DFT results

DFT (LDA) run on Cs3H2F (Immm) finished: V/N = 26.7 Å3/atom
PET-OMat-S (machine-learned potential) run on IrMoTa2 (P4/mmm) finished: V/N = 16.6 Å3/atom
DFT (r2SCAN) run on Ga2IrSc (Cmcm), +3% strain applied along the [010] axis finished: V/N = 16.8 Å3/atom
SCAN run on B2 ruthenium monosilicide finished: V/N = 12.2 Å3/atom